We ran the RPA on the rivals' mixture (on r2SCAN's orbitals) on Sc2Ti2N3 in R-3m and found that its energy above the rivals' mixture by the RPA is 61 meV per atom.
When HfPt5Al in P4/mmm is calculated with the RPA on the rivals' mixture (on r2SCAN's orbitals), the energy above the rivals' mixture by the RPA is 43 meV per atom.
When Zr2AlN in P63/mmc is calculated with the RPA on the rivals' mixture (on r2SCAN's orbitals), the energy above the rivals' mixture by the RPA is 28 meV per atom.
When monoclinic MgZnZrSiN$_4$ in Pc is calculated with the RPA on the rivals' mixture (on r2SCAN's orbitals), the energy above the rivals' mixture by the RPA is 133 meV per atom.
When cubic antiperovskite Ni$_3$InC is calculated with the RPA on the rivals' mixture (on r2SCAN's orbitals), the energy above the rivals' mixture by the RPA is 57 meV per atom.
When tetragonal Pt$_8$Al in I4/mmm is calculated with the RPA on the rivals' mixture (on r2SCAN's orbitals), the energy above the rivals' mixture by the RPA is -33 meV per atom.
We ran the RPA on the rivals' mixture (on r2SCAN's orbitals) on LiP3H2 in Cc and found that its energy above the rivals' mixture by the RPA is 33 meV per atom.
We ran the RPA on the rivals' mixture (on r2SCAN's orbitals) on cubic AlZr$_6$N$_8$ in Fm$\bar{3}$m and found that its energy above the rivals' mixture by the RPA is 61 meV per atom.
We ran the RPA on the rivals' mixture (on r2SCAN's orbitals) on trigonal IrPt$_3$Sb$_4$ in P$\bar{3}$m1 and found that its energy above the rivals' mixture by the RPA is 35 meV per atom.
We ran the RPA on the rivals' mixture (on r2SCAN's orbitals) on CaC$_2$-III and found that its energy above the rivals' mixture by the RPA is -31 meV per atom.
When monoclinic LiSrScN$_2$ in P2$_1$/c is calculated with the RPA on the rivals' mixture (on r2SCAN's orbitals), the energy above the rivals' mixture by the RPA is 61 meV per atom.
When rhombohedral Pd$_3$Al$_4$Ge in R3m is calculated with the RPA on the rivals' mixture (on r2SCAN's orbitals), the energy above the rivals' mixture by the RPA is 76 meV per atom.
We ran the RPA on the rivals' mixture (on r2SCAN's orbitals) on hexagonal Hf$_3$C$_2$Te in P6$_3$/mmc and found that its energy above the rivals' mixture by the RPA is 13 meV per atom.
When tetragonal ordered Mg$_{0.5}$Zn$_{0.5}$O in I4$_1$/amd is calculated with the RPA on the rivals' mixture (on r2SCAN's orbitals), the energy above the rivals' mixture by the RPA is 54 meV per atom.
When SnGeTe2 in R3m is calculated with the RPA on the rivals' mixture (on r2SCAN's orbitals), the energy above the rivals' mixture by the RPA is 28 meV per atom.